Simulation summary

InGa5P5As (P3m1), neutral As-on-In antisite, 48-atom cell, from the pure elements | PBE+D3(BJ) (remark: doubtful: it includes the strain energy of another functional's geometry) | E_f: 1.69 eV
YSc4N5 (I4/m, #87), (001) face, 9.1 Å thick film | DFT-PBE (remark: doubtful: it includes the strain energy of another functional's geometry) | surface energy: 1.04 J m⁻²
ordered W0.5Mo0.5Se2 (P-6m2, #187), Ta(W) center, site fraction 1/4 | PET-OMat-S (machine-learned potential) (remark: doubtful: it includes the strain energy of another functional's geometry) | ΔE_sub: -0.83 eV
BiSb3Se2Te4 (Cm), neutral Sb-on-Se antisite (6-fold site), 30-atom cell | r2SCAN+D3(BJ) (remark: doubtful: the moment doesn't fit the electron count, so bands are partly filled on this k-mesh) | calculated E_LUMO − E_HOMO: 0.000 eV